Calculations on the clean Ru(10-10) surface after uptake of 6.5 F atoms/nm² (0.92 nm² cell) with r2SCAN+rVV10 (remark: from a provisional projection; its electronic state is in doubt; r2SCAN+rVV10's magnetism here may be an artefact) yield an initial-state average ICOHP of the back bonds to Ru left unbroken, for surface Ru that gains 1 added F neighbours of -1.64 eV and a ⟨ICOHP⟩ of intact Ru–Ru backbonds, after modification, surface Ru with 1 added F of -1.59 eV.